With r2SCAN+rVV10, we obtain for tetrakis(ethylmethylamido)hafnium adsorbed on a full inhibitor layer of pyridine (bound by pyridine → pyridine*; 2.5 per nm²) on bare ruthenium(0001) (1.57 nm² cell) (remark: not checked against measurements) an adsorption energy of the intact molecule, negative when bound of -1.06 eV.

With rev-vdW-DF2//r2SCAN+rVV10, we obtain for MoO2Cl2 adsorbed on a full inhibitor layer of butanoic acid (bound by nPrCOOH → C4H7O2* + ½ H2; 5.6 per nm²), less one molecule per cell, on bare TiN(100) surface (1.78 nm² cell) (remark: not checked against measurements; it binds more strongly between the inhibitors; the adsorbed precursor is ionized, so this holds only at about one per cell) an adsorption energy of the intact molecule, negative when bound of -0.62 eV.